Calculated properties

r²SCAN run on In3Hg2CdSb3S3 (space group Cm) finished: ΔHf = -0.32 eV/atom
PBEsol run on InFe8 (space group I4/mmm) (remark: without LO-TO splitting) finished: highest optical phonon frequency at Γ = 319 cm-1
PBEsol run on PtCu2Ag (space group P-6m2) finished: bulk elastic modulus = 176 GPa
r²SCAN run on In2Zn2LuY3 (space group I4mm) finished: density of states within about 0.4 eV of the Fermi energy = 0.573 states/eV per atom, highest Γ-point phonon frequency of the simulation cell = 182.1 cm-1, ΔE_mix vs. P4/mmm Y2ZnIn and P4/mmm Lu2ZnIn = 1.133 meV atom⁻¹
PBEsol run on InY3S (space group Pm-3m) finished: bulk elastic modulus = 72 GPa
r²SCAN run on Bi2Al2Ca (space group R-3m) finished: ΔHf = -0.33 eV/atom
MACE-MPA-0 (machine-learned potential) run on NiSrSeO6 (space group P312) finished: volume = 12.7 Å³/atom
LDA (VWN) run on CoTa3 (space group P4/mmm) finished: density of states within about 0.2 eV of the Fermi energy = 0.933 states/eV per atom, Fermi velocity averaged over the Fermi surface = 3.807 10⁵ m/s
r²SCAN run on Cu2LuLaO2Te2 (space group P4mm) finished: ΔHf = -1.99 eV/atom
PBEsol run on Zn2CdRbKSe4 (space group Cm), fixed KRbMgZn2Se4 cell finished: ε(0) = 14.6
optB88-vdW run on Ruddlesden-Popper Ba2SnO4 (space group I4/mmm), +1.6% biaxial strain in the (001) plane, other dimensions held finished: strain energy per atom = 5.701 meV atom⁻¹, mean in-plane stress σ∥ (positive = tensile) = 3.171 GPa
PBEsol run on RuV2Ta (space group F-43m) finished: elastic stiffness constant C44 = 73.99 GPa, direction-averaged Drude plasma frequency = 5.518 eV, orientationally averaged ρλ figure of merit = 9.249 10⁻¹⁶ Ω m², Voigt-Reuss-Hill Poisson ratio ν_VRH = 0.330, vL (polycrystal) = 5.699 km s⁻¹, S-wave velocity of the polycrystalline material = 2.872 km s⁻¹
PBEsol run on Ag2Al2TeSe3 (space group C2) finished: volume = 25.4 Å³/atom
r²SCAN run on ZrWAg (space group P4/nmm) finished: ΔHf = 0.00 eV/atom
LDA run on Ti6GaSb (space group Pm-3) finished: computed electronic band gap = 0.00 eV
MACE-MPA-0+D3(BJ) (machine-learned potential) run on HfAg3NaS4 (space group P-43m), +3.38% [001]/[110] shear strain finished: strain energy per atom = 0.842 meV atom⁻¹, shear stress τ = 0.325 GPa